Computed values

| crystal | symmetry | case | functional | mean outward shift of the defect site's first shell of neighbours [Å] | largest shift of a host atom [Å] |
|---|---|---|---|---|---|
| Al4 Ir1 Ni1 Ru4 | P4mm | neutral nickel on the iridium site (NiIr), 40-atom supercell | r2SCAN meta-GGA | -0.072 | 0.247 |
| Ge1 Ru6 Si5 | Pmmm | neutral missing silicon atom (VSi) (site 1 of 3), 24-atom supercell | r2SCAN meta-GGA | 0.035 | 0.088 |
| GeSi13C2 | Cm | neutral C-on-Si antisite (site 6 of 10), 32-atom cell | r2SCAN meta-GGA | -0.271 | 0.309 |
| Ag3 La1 Sb2 | P-3m1 | neutral antimony on the silver site (SbAg) (6-fold site), 36-atom supercell | r2SCAN meta-GGA | 0.054 | 0.137 |
| Co1 La1 Sb2 | P4/nmm | neutral lanthanum on the cobalt site (LaCo), 32-atom supercell | r2SCAN meta-GGA | 0.382 | 0.407 |
| N4 Nb1 Ti4 | I4/m | neutral missing titanium atom (VTi), 36-atom supercell | r2SCAN meta-GGA | 0.060 | 0.090 |
| TiPdZn2 | F-43m | neutral Zn vacancy (next to 4 Pd and 4 Zn), 32-atom cell | r2SCAN meta-GGA | -0.110 | 0.115 |
| Rh1 Ta1 Zn2 | P4mm | neutral zinc on the rhodium site (ZnRh), 32-atom supercell | r2SCAN meta-GGA | 0.025 | 0.095 |
| Cu1 Nb2 Sn1 | P4/mmm | neutral missing copper atom (VCu), 32-atom supercell | r2SCAN meta-GGA | -0.010 | 0.047 |
| Cu1 Ge1 Sr1 | P-6m2 | neutral missing copper atom (VCu), 24-atom supercell | r2SCAN meta-GGA | 0.223 | 0.223 |
| PdNi5Se8 | I-4m2 | neutral Ni vacancy (6-fold site), 28-atom cell | r2SCAN meta-GGA | -0.008 | 0.074 |
| Cr2GaC | R-3m | neutral Ga-on-Cr antisite, 28-atom cell | DFT (PBEsol) | 0.037 | 0.173 |
| AlBiO4 | Cmmm | neutral antisite Al on the Bi sublattice, supercell of 24 atoms | r2SCAN meta-GGA | -0.147 | 0.186 |
| BaPdGeSi2 | I4mm | neutral Pd vacancy, 45-atom cell | r2SCAN meta-GGA | 0.075 | 0.253 |
| Ba2 Ga4 Pd1 Zn3 | P-4m2 | neutral missing gallium atom (VGa) (site 1 of 3), 30-atom supercell | r2SCAN meta-GGA | 0.061 | 0.282 |
| Ba2 Cl2 O2 Zn1 | C2/m | neutral missing zinc atom (VZn), 28-atom supercell | r2SCAN meta-GGA | 0.184 | 0.184 |